We ran r2SCAN on an O atom (bonded to 1 In, 1 Ga and 1 Zn; 3.49 Å from the defect) at an O vacancy holding one H (charge -1; as H on metal; the missing O was bonded to 2 In, 1 Ga and 1 Zn; nearest metals In at 1.9 Å, Ga at 1.9 Å, Zn at 2.0 Å, In at 2.7 Å and Ga at 3.6 Å) in melt-quenched amorphous InGaZnO4 (quench rate 270 K/ps) (remark: not checked against measurements; a learned potential made the glass; it may ionize in a larger cell; metals trap two of the electrons, and in HSE06 such forms are almost never as stable as charge +1; without the cell's charged background, about 0.2 eV higher per unit of positive charge; with the core hole its sign may differ) and found that its O 1s XPS binding energy shift (initial-state approximation) referenced to the mean of all O sites in the defect-free film is -0.07 eV and its initial-state ΔBE(O 1s) vs. the same atom without the defect is 0.02 eV.